DFT results

Task: estimate the r2SCAN+D3(BJ) result for Sn-site Ga (site 2 of 3) in Sn3VS6Se2 (P2/m) (sublattice concentration 1/6).
Answer: unit-cell edge length a 6.342 Å, b 3.554 Å, cell parameter along the c axis 11.85 Å, average of the 6 shortest interatomic distances from the doping site 2.550 Å and atomic volume change ΔΩ/Ω0 -2.386 %

Q: What does r²SCAN give for Pd2Pt9Ti (P4/mmm)?
A: The near-Fermi-level density of states (DOS, window half-width ≈ 0.4 eV) is 1.077 states/eV per atom.

Task: estimate the HSE result for ordered Hg0.75Cd0.25Se0.25S0.25Te0.5 (Pm) (remark: doubtful: it includes the strain energy of another functional's geometry).
Answer: formation energy referenced to the R3m phases of Hg3CdSe2Te2 and Hg3CdS2Te2 -0.401 meV/atom

Task: estimate the r²SCAN result for W-site Ga in WAs2 (C2/m) (sublattice concentration 1/12).
Answer: substitution energy 1.4 eV